| compound | symmetry | theory | remark | result |
|---|---|---|---|---|
| Ni5GeO4(BO3)2 | Pmc2_1 | r2SCAN+U | the magnetic order is undecided | largest atomic moment 1.68 μB; magnetisation 0.14 T; lead of parallel spins over the best other order -22 meV per magnetic atom |
| TiOF (titanium(III) oxyfluoride) | P4_2/m | r2SCAN meta-GGA | the magnetic order is undecided | largest atomic moment 0.67 μB; magnetisation 0.34 T; lead of parallel spins over the best other order 1 meV per magnetic atom |
| NdZn3V4O12 | Im-3 | r2SCAN meta-GGA | 4f moments left out; the magnetic order is undecided | largest atomic moment 1.09 μB; magnetisation 0.29 T; size of the spin polarisation at Fermi level 100 % |
| Y2Sc2Ge2O | I4/mmm | r2SCAN meta-GGA | - | largest atomic moment 0.18 μB; magnetisation 0.14 T; size of the spin polarisation at Fermi level 37 %; lead of parallel spins over the best other order 29.3 meV per magnetic atom |